When rocksalt CrN is calculated with PET-OMat-S (machine-learned potential) (remark: not the ground state), the E_f is -0.44 eV atom⁻¹. In the lab, it shows a formation enthalpy of -123.1 kJ/mol (298 K).